formula	space group	system	theory	remark	result	lab value
famatinite Cu3SbS4	I-42m	As_Sb, 1 in 4	PBEsol	-	lattice constant a 5.318 angstrom; cell length c 10.61 angstrom; mean dopant-site bond length (CN = 4) 2.322 angstrom; change in average atomic volume -1.345 %	-
alpha-chromium metal	-	(110) face, 6.0 Å film	optB88-vdW	doubtful	work function 5.11 eV	Cr (Im-3m): work function = 4.4 eV (polycrystal, preferred literature value)
Ir2SbAsS2	P21	(001) surface, 5.9 Å film	PBEsol	-	mean nearest-neighbour (NN) spacing 2.351 angstrom; slab thickness between the outermost nuclei 4.606 angstrom; closest atom–atom distance 2.280 angstrom	-
AlF3 (aluminium fluoride)	Pm-3m	neutral Vac_Al, 32-atom cell	PBEsol+D3(BJ)	-	total magnetic moment per cell 3 Bohr magnetons; maximum spin magnetic moment on a single atom 0.396 Bohr magnetons	-
Na2Li	P-3m1	-	PBEsol	-	ρλ product along [001] 14.63 10⁻¹⁶ Ω m²; mixing enthalpy (reference states: Li and Na, both in space group Im-3m) 41.95 meV/atom	-
LaNiZnSi	Cmmm	(100) face, 4.2 Å film	r²SCAN	-	computed electronic band gap 0.00 eV	-
Fe3Ge	Pm-3m	(111) surface, 8.3 Å film	PBEsol	-	E_surf 1.85 J/m2	-
K (potassium metal)	Im-3m	-	PBEsol	doubtful	lattice constant a 5.172 angstrom; mean nearest-neighbour (NN) spacing 4.479 angstrom; closest atom–atom distance 4.479 angstrom	a = 5.33 Å (bcc)
ZnHgSeTe	R3m	(11-20) face, 6.6 Å film	PBE	-	mean nearest-neighbour (NN) spacing 2.575 angstrom; slab thickness between the outermost nuclei 5.109 angstrom; closest atom–atom distance 2.459 angstrom	-
PtPb4	P4/nbm	(100) surface, 6.7 Å film	r²SCAN	-	computed electronic band gap 0.00 eV	bulk PtPb4 (tetragonal, related to C16, P4/nbm): band gap = 0 eV (a metal, no gap)
Ca2SbBr	P-6m2	-	SCAN	doubtful: it includes the strain energy of another functional's geometry	enthalpy of formation -1.47 eV/atom	-
fcc nickel	-	neutral N_i, 27-atom cell, from the pure elements	PET-OMat-S (machine-learned potential)	-	formation enthalpy 0.62 eV	-